Calculated properties

Formula & Space group & Method & Largest atomic moment [μB] & Magnetisation [T] & Lead of parallel spins over the best other order [meV per magnetic atom] \\
\hline
K2CrTe2 & C2/m & r2SCAN+rVV10 & 3.67 & 0.26 & 7 \\
PdCoK2F6 & R-3 & r2SCAN+U & 2.57 & 0.08 & -134 \\